Compound	Symmetry	Case	Theory	Theoretical band gap E<sub>g</sub> [eV]
Heusler NbCo<sub>2</sub>Al	#225	-	PBEsol+DMFT	0.00
LaHfSbO<sub>6</sub>	#149	(11-20) surface plane, d<sub>slab</sub> = 5.4 Å	HSEsol	4.20
SrIr<sub>2</sub>Si<sub>2</sub>	#139	(100) surface plane, d<sub>slab</sub> = 16.4 Å	DFT-LDA	0.00
cubic CaAuBi	-	(110) surface plane, d<sub>slab</sub> = 9.7 Å	r2SCAN meta-GGA	0.00